Simulation summary

the lanthanum yttrium indium selenide La$_{2}$YIn$_{3}$Se$_{6}$ in C2/m, monoclinic was studied in optB88-vdW, where its calculated smallest direct gap equals 1.387 eV.

the potassium gallium selenide KGaSe$_{2}$ in I$\bar{4}$2d, tetragonal was studied in DD-r2SCANH, where its calculated smallest direct gap equals 3.340 eV.

In1 P1 S1 in C2/m, monoclinic was studied in GW (G0W0@r2SCAN), where its calculated smallest direct gap equals 2.069 eV.

Within RS-DDH, chlorine in Cmce, orthorhombic (external pressure of 6 GPa) is found to have a calculated smallest direct gap of 4.541 eV.

Within evGW0@r2SCAN, Sc2CuAlO5 in P3m1 (on the lattice of Sc2CuGaO5) is found to have a calculated smallest direct gap of 1.432 eV.

CH$_{6}$F$_{6}$N$_{3}$P in R$\bar{3}$m, rhombohedral was studied in HSE06+D3, where its calculated smallest direct gap equals 7.199 eV.

Ag6 As1 P1 S8 in Pm, monoclinic (lattice parameters set to Ag$_{6}$AsPSe$_{8}$ values) was studied in HSE06, where its calculated smallest direct gap equals 1.643 eV.

the potassium barium arsenide KBaAs in P$\bar{6}$2m, hexagonal was studied in HSE06, where its calculated smallest direct gap equals 1.190 eV and its hole effective mass (harmonic mean over directions) equals 0.355 m₀.

Al4 S1 Sb4 Zn1 in R3m, rhombohedral was studied in DSH, where its calculated smallest direct gap equals 1.220 eV.

S4 Se4 Si1 Sn3 in P2/m, monoclinic (lattice parameters set to Sn$_{3}$GeS$_{4}$Se$_{4}$ values) was studied in rev-vdW-DF2, where its calculated smallest direct gap equals 0.794 eV.

Within rSCAN, the cadmium zinc tin oxide CdZn$_{3}$SnO$_{6}$ in R3m, rhombohedral (under +6.75% shear between [1$\bar{1}$00] and [0001]) is found to have a calculated smallest direct gap of 0.228 eV.

C2H9N11O8 in C2/c was studied in r2SCAN+D3(BJ), where its calculated smallest direct gap equals 3.360 eV.

CaHfPb2O6 in P4mm (on the lattice of BaHfPb2O6) was studied in HSE06, where its calculated smallest direct gap equals 2.958 eV.

Within r2SCANh, Na2 Pt4 S5 Se1 in Cm, monoclinic is found to have a calculated smallest direct gap of 1.820 eV.

Within HSE06, Cl2 Hg1 S1 Sb2 Se1 in Cm, monoclinic ((100) in-plane biaxial strain of -2%) is found to have a calculated smallest direct gap of 1.859 eV.

Within r2SCAN+D3(BJ), C1 F3 I3 Si1 in C2/m, monoclinic is found to have a calculated smallest direct gap of 3.310 eV.

Within LDA, SrB2O3F2 in P31m is found to have a calculated smallest direct gap of 7.816 eV.

Bi1 S5 Sb1 Sn2 in Cmc2$_{1}$, orthorhombic (lattice parameters set to Sn$_{2}$BiSbSe$_{5}$ values) was studied in HSE06, where its calculated smallest direct gap equals 1.139 eV.

Nb4Ir4Ga2BiSb in I-4 (+6.75% shear strain between [110] and [001]) was studied in HSE06, where its calculated smallest direct gap equals 0.980 eV, its total energy per atom referenced to zero strain equals 23.66 meV/atom and its shear stress σ$_{s}$ equals 5.876 GPa.

Within HSE06+D3(BJ), C$_{12}$H$_{12}$CrO$_{6}$ in R3, rhombohedral (external pressure of 0.5 GPa) is found to have a calculated smallest direct gap of 4.444 eV.

Within DD-RSH-CAM, the lithium lanthanum tantalum oxide LiLa$_{2}$TaO$_{6}$ in P2$_{1}$/c, monoclinic (under +2.4% shear between [100] and [010]) is found to have a calculated smallest direct gap of 6.968 eV.

Within evGW0@r2SCAN, the strontium tin hafnium oxide SrSnHf$_{2}$O$_{6}$ in R3, rhombohedral is found to have a calculated smallest direct gap of 4.676 eV.

Within mBJ, Ga2 Ge1 O7 Sn1 in Cm, monoclinic is found to have a calculated smallest direct gap of 4.210 eV.

the cadmium zinc telluride CdZnTe$_{2}$ in P$\bar{4}$m2, tetragonal (uniaxial [110] strain of +2%) was studied in HSEsol, where its calculated smallest direct gap equals 1.528 eV and its median energy of optical excitations equals 4.900 eV.